Crystal, Symmetry, Case, Theory, Remark, Result
La2NiO4, I4/mmm, temperature: 300, "Boltzmann equation in PET-MAD, on a structure that the potential relaxed and DFT didn't", -, "directionally averaged lattice contribution to the thermal conductivity at 300 K (MLFF + BTE) 6.43 W m⁻¹ K⁻¹; κph at 300 K along the most thermally conductive direction, from the BTE using a machine learning potential (MLP) 8.55 W m⁻¹ K⁻¹; MLIP-BTE phonon thermal conductivity at 300 K, minimised over all directions 2.19 W m⁻¹ K⁻¹; max/min LTC anisotropy at 300 K (MLIP-BTE) 3.90; mean lattice contribution to the thermal conductivity at 300 K with all elements monoisotopic (Boltzmann equation, machine-learnt potential) 6.47 W m⁻¹ K⁻¹; mean frequency-normalised phonon linewidth at 300 K from MLIP-based Boltzmann transport 3.45 %"
Pd2PtS3, P42/mmc, temperature: 300, "Boltzmann equation in PET-MAD, on a structure that the potential relaxed and DFT didn't", -, "directionally averaged lattice contribution to the thermal conductivity at 300 K (MLFF + BTE) 31.78 W m⁻¹ K⁻¹; κph at 300 K along the most thermally conductive direction, from the BTE using a machine learning potential (MLP) 38.64 W m⁻¹ K⁻¹; MLIP-BTE phonon thermal conductivity at 300 K, minimised over all directions 18.06 W m⁻¹ K⁻¹; max/min LTC anisotropy at 300 K (MLIP-BTE) 2.14; mean lattice contribution to the thermal conductivity at 300 K with all elements monoisotopic (Boltzmann equation, machine-learnt potential) 34.06 W m⁻¹ K⁻¹; mean frequency-normalised phonon linewidth at 300 K from MLIP-based Boltzmann transport 0.37 %"
CeHf7O16, P2, temperature: 300, "Boltzmann equation in PET-OMat, on a structure that the potential relaxed and DFT didn't", -, "directionally averaged lattice contribution to the thermal conductivity at 300 K (MLFF + BTE) 6.24 W m⁻¹ K⁻¹; κph at 300 K along the most thermally conductive direction, from the BTE using a machine learning potential (MLP) 7.71 W m⁻¹ K⁻¹; MLIP-BTE phonon thermal conductivity at 300 K, minimised over all directions 3.93 W m⁻¹ K⁻¹; max/min LTC anisotropy at 300 K (MLIP-BTE) 1.96; mean lattice contribution to the thermal conductivity at 300 K with all elements monoisotopic (Boltzmann equation, machine-learnt potential) 6.26 W m⁻¹ K⁻¹; mean frequency-normalised phonon linewidth at 300 K from MLIP-based Boltzmann transport 1.83 %"
zinc antimonate, P42/mnm, temperature: 300, "Boltzmann equation in PET-MAD, on a structure that the potential relaxed and DFT didn't", -, "directionally averaged lattice contribution to the thermal conductivity at 300 K (MLFF + BTE) 17.83 W m⁻¹ K⁻¹; κph at 300 K along the most thermally conductive direction, from the BTE using a machine learning potential (MLP) 17.95 W m⁻¹ K⁻¹; MLIP-BTE phonon thermal conductivity at 300 K, minimised over all directions 17.60 W m⁻¹ K⁻¹; max/min LTC anisotropy at 300 K (MLIP-BTE) 1.02; mean lattice contribution to the thermal conductivity at 300 K with all elements monoisotopic (Boltzmann equation, machine-learnt potential) 18.21 W m⁻¹ K⁻¹; mean frequency-normalised phonon linewidth at 300 K from MLIP-based Boltzmann transport 1.08 %"
Ag2MgSnTe4, I-42m, temperature: 300, "Boltzmann equation in PET-MAD, on a structure that the potential relaxed and DFT didn't", -, "directionally averaged lattice contribution to the thermal conductivity at 300 K (MLFF + BTE) 1.47 W m⁻¹ K⁻¹; κph at 300 K along the most thermally conductive direction, from the BTE using a machine learning potential (MLP) 1.56 W m⁻¹ K⁻¹; MLIP-BTE phonon thermal conductivity at 300 K, minimised over all directions 1.30 W m⁻¹ K⁻¹; max/min LTC anisotropy at 300 K (MLIP-BTE) 1.20; mean lattice contribution to the thermal conductivity at 300 K with all elements monoisotopic (Boltzmann equation, machine-learnt potential) 1.49 W m⁻¹ K⁻¹; mean frequency-normalised phonon linewidth at 300 K from MLIP-based Boltzmann transport 3.71 %"
YPtSb, F-43m, temperature: 300, "Boltzmann equation in PET-MAD, on a structure that the potential relaxed and DFT didn't", -, "directionally averaged lattice contribution to the thermal conductivity at 300 K (MLFF + BTE) 3.95 W m⁻¹ K⁻¹; κph at 300 K along the most thermally conductive direction, from the BTE using a machine learning potential (MLP) 3.95 W m⁻¹ K⁻¹; MLIP-BTE phonon thermal conductivity at 300 K, minimised over all directions 3.95 W m⁻¹ K⁻¹; max/min LTC anisotropy at 300 K (MLIP-BTE) 1.00; mean lattice contribution to the thermal conductivity at 300 K with all elements monoisotopic (Boltzmann equation, machine-learnt potential) 3.96 W m⁻¹ K⁻¹; mean frequency-normalised phonon linewidth at 300 K from MLIP-based Boltzmann transport 1.75 %"
CsLaS2, R-3m, temperature: 300, "Boltzmann equation in PET-MAD, on a structure that the potential relaxed and DFT didn't", -, "directionally averaged lattice contribution to the thermal conductivity at 300 K (MLFF + BTE) 2.97 W m⁻¹ K⁻¹; κph at 300 K along the most thermally conductive direction, from the BTE using a machine learning potential (MLP) 3.39 W m⁻¹ K⁻¹; MLIP-BTE phonon thermal conductivity at 300 K, minimised over all directions 2.13 W m⁻¹ K⁻¹; max/min LTC anisotropy at 300 K (MLIP-BTE) 1.59; mean lattice contribution to the thermal conductivity at 300 K with all elements monoisotopic (Boltzmann equation, machine-learnt potential) 2.97 W m⁻¹ K⁻¹; mean frequency-normalised phonon linewidth at 300 K from MLIP-based Boltzmann transport 1.87 %"
Y2Cu2O5, Pna21, temperature: 300, "Boltzmann equation in PET-OMat, on a structure that the potential relaxed and DFT didn't", without scattering by spins, "directionally averaged lattice contribution to the thermal conductivity at 300 K (MLFF + BTE) 6.57 W m⁻¹ K⁻¹; mean lattice contribution to the thermal conductivity at 300 K with all elements monoisotopic (Boltzmann equation, machine-learnt potential) 6.61 W m⁻¹ K⁻¹"
CsCu3O2, P-3m1, temperature: 300, "Boltzmann equation in PET-MAD, on a structure that the potential relaxed and DFT didn't", -, "directionally averaged lattice contribution to the thermal conductivity at 300 K (MLFF + BTE) 1.18 W m⁻¹ K⁻¹; κph at 300 K along the most thermally conductive direction, from the BTE using a machine learning potential (MLP) 1.48 W m⁻¹ K⁻¹; MLIP-BTE phonon thermal conductivity at 300 K, minimised over all directions 0.58 W m⁻¹ K⁻¹; max/min LTC anisotropy at 300 K (MLIP-BTE) 2.55; mean lattice contribution to the thermal conductivity at 300 K with all elements monoisotopic (Boltzmann equation, machine-learnt potential) 1.19 W m⁻¹ K⁻¹; mean frequency-normalised phonon linewidth at 300 K from MLIP-based Boltzmann transport 4.00 %"
MgGa2SnN4, I-42m, temperature: 300, "Boltzmann equation in PET-MAD, on a structure that the potential relaxed and DFT didn't", -, "directionally averaged lattice contribution to the thermal conductivity at 300 K (MLFF + BTE) 65.83 W m⁻¹ K⁻¹; κph at 300 K along the most thermally conductive direction, from the BTE using a machine learning potential (MLP) 66.50 W m⁻¹ K⁻¹; MLIP-BTE phonon thermal conductivity at 300 K, minimised over all directions 65.50 W m⁻¹ K⁻¹; max/min LTC anisotropy at 300 K (MLIP-BTE) 1.02; mean lattice contribution to the thermal conductivity at 300 K with all elements monoisotopic (Boltzmann equation, machine-learnt potential) 73.50 W m⁻¹ K⁻¹; mean frequency-normalised phonon linewidth at 300 K from MLIP-based Boltzmann transport 0.41 %"
Tl2Ag4La2ThTe8, C2/m, temperature: 300, "Boltzmann equation in PET-MAD, on a structure that the potential relaxed and DFT didn't", -, "directionally averaged lattice contribution to the thermal conductivity at 300 K (MLFF + BTE) 0.35 W m⁻¹ K⁻¹; κph at 300 K along the most thermally conductive direction, from the BTE using a machine learning potential (MLP) 0.53 W m⁻¹ K⁻¹; MLIP-BTE phonon thermal conductivity at 300 K, minimised over all directions 0.19 W m⁻¹ K⁻¹; max/min LTC anisotropy at 300 K (MLIP-BTE) 2.84; mean lattice contribution to the thermal conductivity at 300 K with all elements monoisotopic (Boltzmann equation, machine-learnt potential) 0.35 W m⁻¹ K⁻¹; mean frequency-normalised phonon linewidth at 300 K from MLIP-based Boltzmann transport 6.03 %"
Sn3TeSe2, P21/c, temperature: 300, "Boltzmann equation in PET-MAD, on a structure that the potential relaxed and DFT didn't", -, "directionally averaged lattice contribution to the thermal conductivity at 300 K (MLFF + BTE) 1.05 W m⁻¹ K⁻¹; κph at 300 K along the most thermally conductive direction, from the BTE using a machine learning potential (MLP) 1.62 W m⁻¹ K⁻¹; MLIP-BTE phonon thermal conductivity at 300 K, minimised over all directions 0.44 W m⁻¹ K⁻¹; max/min LTC anisotropy at 300 K (MLIP-BTE) 3.66; mean lattice contribution to the thermal conductivity at 300 K with all elements monoisotopic (Boltzmann equation, machine-learnt potential) 1.07 W m⁻¹ K⁻¹; mean frequency-normalised phonon linewidth at 300 K from MLIP-based Boltzmann transport 1.79 %"